We ran DFT-r2SCAN on a neutral Si vacancy (next to 2 Pd and 4 Pt) in PtPdGeSi in Pm (32-atom cell) and found that its electronic DOS in a window of about ±0.4 eV centered on the Fermi energy is 0.233 states/eV per atom.
We ran GFN1-xTB (tight binding) on substitutional bismuth on the tin site in ordered Sn0.125Si0.375Ge0.5 in P3m1 (substitution level 1/4) and found that its electronic DOS in a window of about ±0.4 eV centered on the Fermi energy is 0.166 states/eV per atom.
When ordered Ta3.5Nb0.5CN in Pm is calculated with MS2, the electronic DOS in a window of about ±0.4 eV centered on the Fermi energy is 0.364 states/eV per atom.
When Ni5Co4Fe3 in Pm is calculated with LAK, the electronic DOS in a window of about ±0.4 eV centered on the Fermi energy is 0.595 states/eV per atom, the spin polarization near the Fermi level is -58.22 % and the maximum atom-resolved spin moment is 3.052 μ_B.
When ordered Zr0.75Ti0.25C in Pm-3m is calculated with DFT (LDA), the electronic DOS in a window of about ±0.4 eV centered on the Fermi energy is 0.167 states/eV per atom.
We ran DFT (LDA) on InScGe2Sb2Te8 in R3m and found that its electronic DOS in a window of about ±0.4 eV centered on the Fermi energy is 0.243 states/eV per atom.
We ran DFT-r2SCAN on a neutral vacancy on the nickel sublattice in C15 Ni2Sc (24-atom simulation cell) and found that its electronic DOS in a window of about ±0.4 eV centered on the Fermi energy is 0.770 states/eV per atom.
We ran DFT-PBE on substitutional gold on the cobalt site (site 3 of 5) in Co2Rh in P-6m2 (doped with 4.17% gold) and found that its electronic DOS in a window of about ±0.4 eV centered on the Fermi energy is 1.123 states/eV per atom, its spin polarization near the Fermi level is -32.67 %, its net μ_spin per cell is 48.24 μ_B and its maximum atom-resolved spin moment is 1.959 μ_B.
When Cu substituting for Mg in LaMg2Al3 in P6/mmm (1 in 12) is calculated with DFT-PBEsol, the electronic DOS in a window of about ±0.4 eV centered on the Fermi energy is 0.479 states/eV per atom.
When a neutral vacancy on the gallium sublattice (site 3 of 3) in ordered In0.5Ga0.5Te in Pm (24-atom simulation cell) is calculated with DFT-r2SCAN (remark: doubtful), the electronic DOS in a window of about ±0.4 eV centered on the Fermi energy is 0.327 states/eV per atom.
We ran DFT-PBEsol on substitutional tantalum on the zirconium site in Zr2Si in I4/mcm (doped with 25% tantalum) and found that its electronic DOS in a window of about ±0.4 eV centered on the Fermi energy is 0.459 states/eV per atom.
We ran DFT (LDA) on Ga substituting for Al in RuPtAl2 in Fm-3m (25% Ga) and found that its electronic DOS in a window of about ±0.4 eV centered on the Fermi energy is 0.383 states/eV per atom.